DFT results

Hg3SSe2 [#9] by PBEsol → shear modulus (Hill average) 14.68 GPa, Young's modulus (Hill average) 40.40 GPa, Poisson's ratio (Hill average) 0.376, longitudinal speed of sound in a polycrystal 3.050 km/s, transverse speed of sound in a polycrystal 1.360 km/s, elastic Debye temperature 151.2 K
YSc4AlN6 [P3m1] by PET-MAD-S 1.6 (machine-learned potential) → shear modulus (Hill average) 146.5 GPa, Young's modulus (Hill average) 350.5 GPa, elastic constant C11 386.3 GPa, elastic constant C12 110.8 GPa, elastic constant C13 77.02 GPa, elastic constant C33 429.5 GPa
Cd3Hg2Se3S2 [Cm] by PET-MAD-S 1.6 (machine-learned potential) → shear modulus (Hill average) 14.28 GPa, Young's modulus (Hill average) 39.19 GPa, highest zone-centre vibration of the computed cell 271.1 cm⁻¹, energy of mixing from Cd3Hg2Se5 and Cd3Hg2S5 in the Imm2 structure 6.786 meV/atom, Poisson's ratio (Hill average) 0.372, longitudinal speed of sound in a polycrystal 3.357 km/s
NiMgSi [#62] by MACE-MPA-0 (machine-learned potential) → shear modulus (Hill average) 51.00 GPa, Young's modulus (Hill average) 131.8 GPa, Poisson's ratio (Hill average) 0.292, longitudinal speed of sound in a polycrystal 6.356 km/s, transverse speed of sound in a polycrystal 3.443 km/s, elastic Debye temperature 471.3 K
HgAg2GeO2Te2 [#5] by PBEsol → shear modulus (Hill average) 14.37 GPa, Young's modulus (Hill average) 40.01 GPa, highest zone-centre vibration of the computed cell 674.3 cm⁻¹, Poisson's ratio (Hill average) 0.392, longitudinal speed of sound in a polycrystal 3.249 km/s, transverse speed of sound in a polycrystal 1.371 km/s
Zr8SeS3 [#44] by PET-OMAD-S (machine-learned potential) → shear modulus (Hill average) 48.53 GPa, Young's modulus (Hill average) 126.8 GPa, highest zone-centre vibration of the computed cell 326.4 cm⁻¹, energy of mixing from Zr2S and Zr2Se in the P63/mmc structure 6.726 meV/atom, Poisson's ratio (Hill average) 0.306, longitudinal speed of sound in a polycrystal 5.276 km/s
Bi5SbS4Te5 [#156] by rVV10 → shear modulus (Hill average) 20.22 GPa, Young's modulus (Hill average) 51.28 GPa, elastic constant C11 76.59 GPa, elastic constant C12 24.48 GPa, elastic constant C13 24.81 GPa
Sn8Pt7Ni [#164] by PET-OMat-S (machine-learned potential) → shear modulus (Hill average) 39.31 GPa, Young's modulus (Hill average) 106.2 GPa, highest zone-centre vibration of the computed cell 203.4 cm⁻¹, energy of mixing from PtSn and NiSn in the P63/mmc structure 0.407 meV/atom, Poisson's ratio (Hill average) 0.351, longitudinal speed of sound in a polycrystal 3.768 km/s
In3As2P [Cmc21] by PET-OMat-S+D3(BJ) (machine-learned potential) → shear modulus (Hill average) 26.85 GPa, Young's modulus (Hill average) 69.38 GPa, highest zone-centre vibration of the computed cell 314.5 cm⁻¹, energy of mixing from InP and InAs in the P63mc structure 2.346 meV/atom, Poisson's ratio (Hill average) 0.292, Vickers hardness (empirical estimate) 4.055 GPa
Pt3Co5Ge4 [#6] by PET-OMat-S (machine-learned potential) → shear modulus (Hill average) 45.92 GPa, Young's modulus (Hill average) 126.6 GPa, highest zone-centre vibration of the computed cell 269.3 cm⁻¹, Poisson's ratio (Hill average) 0.379, longitudinal speed of sound in a polycrystal 4.387 km/s, transverse speed of sound in a polycrystal 1.939 km/s
Ag4Al5 [I4/mmm] by EAM (force field) → shear modulus (Hill average) 29.84 GPa, Young's modulus (Hill average) 81.69 GPa, elastic constant C11 149.2 GPa, elastic constant C12 72.28 GPa, elastic constant C13 90.20 GPa, elastic constant C33 131.5 GPa
CuCa3N2O [#123] by MACE-MPA-0 (machine-learned potential) → shear modulus (Hill average) 37.93 GPa, Young's modulus (Hill average) 98.70 GPa, elastic constant C11 145.6 GPa, elastic constant C12 56.60 GPa, elastic constant C13 31.59 GPa, elastic constant C33 217.0 GPa